Tb5Ni2In in I4/mcm, species: O2 | r²SCAN | energy released on O2 uptake 12.74 eV per molecule | relative mass taken up as O2 in the first step 0.6 %